Calculated properties

According to r2SCAN+D3(BJ), the neutral selenium vacancy (VSe) in LaPSe (Pnma) (supercell size: 24 atoms, reference: pure elements) has a formation energy of 3.23 eV.
According to hybrid DFT (HSE06), a neutral tantalum-on-molybdenum antisite (TaMo) in Ta-Mo compound Ta3Mo (I4/mmm) (32-atom supercell, Mo-rich conditions) (remark: doubtful: it includes the strain energy of another functional's geometry) has a formation energy of 0.36 eV.
According to hybrid DFT (HSE06), a neutral yttrium-on-molybdenum antisite (YMo) in yttrium molybdenum carbide Y3MoC3 (Cmcm) (supercell size: 28 atoms, reference: pure elements) (remark: doubtful: it includes the strain energy of another functional's geometry) has a formation energy of 2.41 eV.
According to r2SCAN+D3(BJ), a neutral H vacancy in InHS (P-1) (24-atom cell, from the pure elements) (remark: doubtful: it includes the strain energy of another functional's geometry) has a formation energy of 2.23 eV.
At the MACE-MPA-0 (machine-learned potential) level, the neutral magnesium vacancy (VMg) in CdMgSTe (I2_12_12_1) (supercell size: 32 atoms, reference: pure elements) shows a formation energy of 3.10 eV.
At the hybrid DFT (HSE06) level, the neutral scandium vacancy (VSc) (13-fold site) in scandium telluride Sc8Te (P-62m) (27-atom supercell, Te-rich conditions) (remark: doubtful: it includes the strain energy of another functional's geometry) shows a formation energy of 2.15 eV.
According to r2SCAN+D3(BJ), a neutral platinum self-interstitial (Pt_i) in Pt3V2Se5Te5 (P1) (supercell size: 30 atoms, reference: pure elements) has a formation energy of 0.42 eV.
At the DFT (r2SCAN) level, a neutral palladium-on-germanium antisite (PdGe) (next to 6 Nb and 3 Pd) in niobium palladium germanide NbPdGe (P-62m) (supercell size: 27 atoms, reference: pure elements) shows a formation energy of 1.28 eV.
At the DFT (LDA) level, a neutral phosphorus self-interstitial (P_i) in indium gallium phosphide In3GaP4 (Pmm2) (supercell size: 32 atoms, reference: pure elements) (remark: doubtful: it includes the strain energy of another functional's geometry) shows a formation energy of 2.52 eV.
According to DFT (PBEsol), a neutral lithium-on-zinc antisite (LiZn) in lithium zinc nitride Li4ZnN2 (R-3m) (supercell size: 28 atoms, reference: pure elements) has a formation energy of 1.30 eV.
According to TM, the neutral gallium vacancy (VGa) in platinum gallium germanide Pt6GaGe (I-42m) (supercell size: 32 atoms, reference: pure elements) (remark: doubtful: it includes the strain energy of another functional's geometry) has a formation energy of 3.25 eV.
At the DFT (PBEsol) level, neutral hydrogen at an interstitial site (H_i) in PbAgSeF (P4/nmm) (supercell size: 32 atoms, reference: pure elements) shows a formation energy of 1.32 eV.
At the hybrid DFT (HSE06) level, a neutral ruthenium-on-manganese antisite (RuMn) (site 2 of 4) in Nb-Mn-Ru compound NbMn8Ru3 (P3m1) (supercell size: 36 atoms, reference: pure elements) (remark: doubtful: it includes the strain energy of another functional's geometry) shows a formation energy of -1.59 eV.
At the DFT (r2SCAN) level, the neutral scandium vacancy (VSc) (next to 12 Fe, 3 Mg and 1 Sc) in Mg-Sc-Fe compound MgSc3Fe8 (R3m) (supercell size: 36 atoms, reference: pure elements) shows a formation energy of 3.40 eV.
At the DFT (LDA) level, a neutral O vacancy (site 4 of 6) in KZnB3O6 (P-1) (44-atom cell, from the pure elements) (remark: doubtful: it includes the strain energy of another functional's geometry) shows a formation energy of 6.41 eV.
At the r2SCAN+rVV10 level, a neutral gallium self-interstitial (Ga_i) in GaIn7Se6S2 (P1) (supercell size: 32 atoms, reference: pure elements) (remark: doubtful) shows a formation energy of 1.68 eV.
At the r2SCAN+D4 level, the neutral zinc vacancy (VZn) (next to 1 S and 3 Se) in Zn5SSe2Te2 (Cm) (supercell size: 30 atoms, reference: pure elements) shows a formation energy of 3.28 eV.
According to r2SCAN+D3(BJ)-ATM, a neutral gallium self-interstitial (Ga_i) in Ga4In4P3As5 (P3m1) (supercell size: 48 atoms, reference: pure elements) has a formation energy of 2.30 eV.
According to DFT (PBEsol), a neutral Se vacancy in YScSe2 (P-3m1) (36-atom cell, from the pure elements) has a formation energy of 4.50 eV.
At the DFT (PBEsol) level, the neutral phosphorus vacancy (VP) (site 4 of 4) in indium gallium phosphide InGaP2 (P-4m2) (supercell size: 32 atoms, reference: pure elements) (remark: doubtful: the cell, or its vacuum, may be too small for this result) shows a formation energy of 2.97 eV.
According to hybrid DFT (HSE06), the neutral aluminum vacancy (VAl) in chromium aluminum phosphide Cr6AlP (Pm-3) (supercell size: 32 atoms, reference: pure elements) (remark: doubtful: it includes the strain energy of another functional's geometry) has a formation energy of 3.28 eV.
At the DFT (r2SCAN) level, a neutral N vacancy (next to 1 Ge and 3 Si) in SnGe2Si3N8 (R-3m) (28-atom cell, from the pure elements) shows a formation energy of 3.90 eV.
At the vdW-DF3-opt2 level, a neutral vanadium-on-zinc antisite in V-Pd-Zn compound VPd9Zn2 (P4/mmm) (supercell size: 48 atoms, reference: pure elements) (remark: doubtful: it includes the strain energy of another functional's geometry) shows a formation energy of -0.14 eV.
According to optB88-vdW, a neutral Au vacancy in Mg2AuAg (P4/mmm) (32-atom cell, from the pure elements) (remark: doubtful: it includes the strain energy of another functional's geometry) has a formation energy of 1.33 eV.